First-principles data

According to r2SCAN, the (010) surface of monoclinic Pd6ZnIn5 in C2/m (20.5 Å thin film) has a WF of 4.52 eV.

According to HSEsol, the (100) surface of tetragonal CCOC in I4/mmm (7.6 Å thin film) has a WF of 5.43 eV.

At the PBEsol level, the (101) surface of Pd4Bi3 in I4/mmm (7.0 Å film) shows a WF of 4.46 eV.

At the HSE06 level, the (110) surface of tetragonal Ni4ZnAl3 in P4/mmm (8.1 Å thin film) shows a WF of 4.84 eV.

At the HSE06 level, the (10-10) surface of rhombohedral Co4ZnGa3 in R-3m (5.8 Å thin film) (remark: doubtful) shows a WF of 4.43 eV.

At the PBEsol level, the (100) surface of InSn3 in I4/mmm (4.7 Å film) (remark: doubtful) shows a WF of 4.42 eV.

At the LDA level, the (11-20) surface of trigonal CoCuIn3 in P3m1 (8.8 Å thin film) shows a WF of 4.41 eV.

At the PBEsol level, a (11-20) slab of Ba5Sr2 (≈10-Å-thick layer, film plane {110} in the underlying cubic frame, outermost Ba exchanged for K) shows a WF of 2.37 eV.